DFT results

When gaseous C2H5I (name: iodoethane) is calculated with ωB97M-V//ωB97X-D3(BJ), the energy change of the cation on relaxation from the neutral geometry is -0.04 eV.

When titanium on a gallium site at an antiphase domain boundary lying on (110) in gallium arsenide (GaAs) in F-43m, cubic (after in-plane rigid-body translation from the ideal structure, charge state +1, relative to the same site in the bulk) is calculated with r²SCAN (VASP) (remark: not checked against measurements), the relative energy of the site adjacent to 1 Ga and 3 As atoms at a distance of 0.9 Å from the middle of the fault is 0.604 eV, the relative energy of the site adjacent to 4 arsenic atoms at a distance of 3.0 Å from the middle of the fault is -0.041 eV, the relative energy of the site adjacent to 4 arsenic atoms at a distance of 5.0 Å from the middle of the fault is -0.036 eV and the relative energy of the site adjacent to 4 arsenic atoms at a distance of 7.0 Å from the middle of the fault is 0.008 eV.

When an In atom (neighbours O at 2.09, 2.13, 2.15, 2.20 and 2.22 Å; nearest metal Zn at 2.95 Å; 4.9 Å from the defect) at an O vacancy (charge +1; the missing O was bonded to 2 In and 2 Zn; nearest metals In at 2.0 Å, Zn at 2.1 Å, In at 2.2 Å, Zn at 2.9 Å and Zn at 3.5 Å) in a-InZnO (In:Zn = 1:2) is calculated with LAK on r²SCAN geometries (remark: not checked against measurements; a learned potential made the glass; it may ionize in a larger cell; the isotropic part lacks core polarization; this form is never the stable one in HSE06), the a_iso(¹¹⁵In) is 87.0 MHz, the weakest principal hyperfine coupling to the indium-115 nucleus is 86.0 MHz, the intermediate-magnitude principal value of the ¹¹⁵In hyperfine tensor is 86.0 MHz and the principal hyperfine parameter Aii of ¹¹⁵In (largest in magnitude) is 90.0 MHz.

We ran PBEsol on N migration by the vacancy mechanism in rock-salt TiC in Fm-3m (path: the lowest for long-range travel, on C's site, paired with a vacancy of C) (remark: a rival form or path lies close; not checked against measurements) and found that its lowest eigenvalue of the saddle-point elastic dipole tensor relative to the orientation-averaged ground state (positive for lattice expansion) is 4.1 eV, its second-largest eigenvalue of the migration dipole tensor P_sad − ⟨Pgs⟩, ground state averaged over its orientations, positive sign for dilation is 9.5 eV and its highest principal value of the activation elastic dipole tensor (saddle point minus orientation-averaged ground state, positive for expansion) is 24.7 eV.

We ran PBEsol ΔSCF on HSE06 geometries on an N atom (bonded to 1 Al at 1.89 Å and 3 Ga at 1.95 Å; 5.1 Å from the defect's centre; 4.2 Å into the Al0.25Ga0.75N from the interface at the N face (000-1) of GaN) at an N vacancy (charge 0; spin moment 1 μB; 0.9 Å into the GaN from the interface at the N face (000-1) of GaN) in a stack of epitaxial Al0.25Ga0.75N constrained to the in-plane lattice of its GaN(0001) substrate (remark: atoms' shifts narrowly missed their lab check; one small model of the interface; the alloy is an ordered stand-in) and found that its N 1s ΔBE, initial-state part (with defect minus without, same atom) is 0.07 eV and its final-state component of the N 1s CLS vs. the same atom in the defect-free cell is -0.02 eV.

We ran HSE06 on r²SCAN geometries on an O atom (bonded to 1 In and 3 Zn; 3.56 Å from the defect) at interstitial H (charge -1; as a hydroxyl; nearest metals Ga at 2.7 Å, In at 2.8 Å, In at 2.8 Å, Zn at 2.9 Å and In at 2.9 Å) in amorphous InGaZnO4 (remark: such values missed their lab check; a learned potential made the glass; it may ionize in a larger cell; metals trap two of the electrons, and in HSE06 such forms are almost never as stable as charge +1) and found that its ¹⁷O quadrupole coupling constant (C_Q) is -1.17 MHz.

We ran r2SCAN on oxygen vacancy (V_O) in amorphous gallium zinc oxide with Ga:Zn = 2:1 (S2 (168-atom structural model)) (remark: a learned potential made the glass; not checked against measurements; the RPA puts such levels lower in energy) and found that its depth of the thermodynamic transition level ε(+2/0) below the CBM, using the most stable site for each charge is 0.04 eV.

When aqueous-phase Ge–H bond breaking by the OH⁻ ion in GeH(GeH3)2-H (a molecular model of germanium) (no further explicit waters, etchant at 1 mol/L, direct path with no adduct) is calculated with r²SCAN-D4/SMD//B3LYP-D4 (remark: this method missed its lab check; with so few waters the separated reactants lie too high, so the etchant seems too reactive), the Gibbs free energy of the reactant complex relative to the separated reactants at 25 °C is 12.7 kJ/mol, the Gibbs free energy of the intermediate (bond cleaved, new group on the central atom) relative to the separated reactants at 25 °C is 59.0 kJ/mol, the relative free energy of the second transition structure (H transfer) at 25 °C, with the sum of the isolated reactants set to zero is 53.6 kJ/mol and the ΔGPC relative to isolated reactants (T = 25 °C) is -1.3 kJ/mol.

When Zr(N(CH3)2)Cp adsorbed on Si-terminated ZrSi2(021) (axes c < a < b) is calculated with r²SCAN+rVV10//rev-vdW-DF2 (remark: the same calculation in rev-vdW-DF2 missed its lab check), the formation energy referenced to solid Zr and gas-phase CH4, NH3 and H2 is 4.62 eV.

When a Cl atom (in Cl3HMoO; bonded to Mo; one of 3 alike) of the adsorbed product of the step O-MoCl4* + H2O → O-MoCl3(OH)* + HCl (earlier: MoCl5 binds at O-H and loses Cl as HCl) on hydroxylated α-Al2O3(0001) surface with 15.3 bridging OH groups per nm² (adsorption density 0.73 nm⁻²) is calculated with r²SCAN ΔSCF on r²SCAN+rVV10 geometries (remark: its lab check passed, but had no case like this; the product may have lower forms), the Cl 2p3/2 XPS peak position on a binding-energy scale zeroed at the adsorbate-free surface's vacuum level and calibrated with one measured line is 202.78 eV.

We ran optB88-vdW//r²SCAN+rVV10 on the reaction Ge-H* + SiH3Cl → Ge-SiH2Cl* + H2 on H-capped germanium (100)-(2×1) surface, one H on each atom of the dimers (1.28 nm² of surface per supercell) (remark: not checked against measurements) and found that its reaction energy from the separated reactants to the adsorbed products is -0.53 eV, its energy of the separated products relative to the separated reactants is -0.47 eV and its by-product desorption energy is 0.06 eV.

When the reaction Al(N(CH3)3)* → Al* + N(CH3)3* on Al-terminated γ-TiAl(110) is calculated with r²SCAN+rVV10//rev-vdW-DF2 (remark: this method puts whole depositions too far uphill; the slab's lower magnetic state isn't used), the reaction energy with each species adsorbed separately is 0.38 eV.

When the reaction Si3H8* → SiH3SiH2SiH2* + H* on Mo/Si-terminated tetragonal MoSi2(110) is calculated with rev-vdW-DF2 (remark: this method missed its lab check; an adsorbate has partly split; it probably has a faster way to split), the reaction barrier measured from the adsorbed reactant is 0.91 eV.

When Mg-Ge co-doped wurtzite GaN with 4.17% Mg and 4.17% Ge on the cation sites (fully relaxed Ga44Mg2Ge2N48 supercell, one special quasi-random structure) is calculated with LDA (remark: not checked against measurements), the longitudinal sound velocity v33^D is 8.11 km/s.

When Si(nPr)(OMe)3 adsorbed on Ru(0001), with a quarter layer of O in hcp hollows (2×2) (coverage 0.57 × 10¹⁴ cm⁻², molecular state) is calculated with vdW-DF2 (remark: not checked against measurements), the E_slab+ads − E_slab − E_ads,free is -1.02 eV.

When the initial uptake of tricarbonyl(2,3-dimethylbutadiene)ruthenium after the inhibitor aniline (100 Pa; a full layer wherever it stays) on uncovered Ru(0001) vs. NH2/NH-terminated amorphous Si3N4 (4.3 and 4.3 per nm² respectively) (precursor supplied at 10 Pa) is calculated with transition-state theory on optB88-vdW//r²SCAN+rVV10 (no better than guessing on published processes) (remark: r2SCAN+rVV10 missed its lab check on sticking probabilities; first steps on ideal surfaces, not a film's selectivity; one patch of a glass that a learned potential made; the slab has a lower form; this approach missed its lab check on selectivity; uptake on Ru(0001) may be too high), the log10(R_Ru(0001)/R_Si3N4) for uptake at 150 °C is 14.2, the log10(R_Ru(0001)/R_Si3N4) for uptake at 250 °C is 12.3 and the log10(R_Ru(0001)/R_Si3N4) for uptake at 350 °C is 11.0.